DFT results

According to perturbation theory (r²SCAN), NbS2Cl2 in C2/m (temperature: 300, bands: hse06, carriers: electrons, doping: 19) has an ε_∞ used in AMSET of 5.1.
According to perturbation theory (r²SCAN), GaSi6SCl in P3m1 (temperature: 300, bands: hse06, carriers: electrons, doping: 19) has an ε_∞ used in AMSET of 7.9.
According to perturbation theory (r²SCAN), CuBe2BS4 in I-4 (temperature: 300, bands: hse06, carriers: holes, doping: 19) has an ε_∞ used in AMSET of 6.1.
At the perturbation theory (r²SCAN) level, Li3CuS2 in P-4m2 (temperature: 300, bands: hse06, carriers: holes, doping: 19) shows an ε_∞ used in AMSET of 4.9.
According to perturbation theory (r²SCAN), TlScSe2 in R-3m (temperature: 600, bands: hse06, carriers: electrons, doping: 19) has an ε_∞ used in AMSET of 9.0.
At the perturbation theory (r²SCAN) level, rhombohedral barium titanate in R3m (temperature: 300, bands: hse06, carriers: holes, doping: 19) shows an ε_∞ used in AMSET of 5.3.
At the perturbation theory (r²SCAN) level, AgScTe2 in R-3m (temperature: 600, bands: hse06, carriers: electrons, doping: 19) shows an ε_∞ used in AMSET of 12.4.
At the perturbation theory (r²SCAN) level, CuGaI4 in I-4 (temperature: 300, bands: hse06, carriers: holes, doping: 19) shows an ε_∞ used in AMSET of 4.9.
According to perturbation theory (r²SCAN), LaInH6 in R-3 (temperature: 300, bands: hse06, carriers: holes, doping: 19) has an ε_∞ used in AMSET of 6.9.
According to perturbation theory (r²SCAN), ScInSe2 in R-3m (temperature: 600, bands: hse06, carriers: electrons, doping: 19) has an ε_∞ used in AMSET of 10.8.
According to perturbation theory (r²SCAN), AuBI4 in P-42c (temperature: 300, bands: hse06, carriers: holes, doping: 19) has an ε_∞ used in AMSET of 5.0.